crystal	symmetry	system	theory	ionization energy [eV]
OsSe2	Pa-3	(001) surface, 5.9 Å film	DFT (PBE)	4.72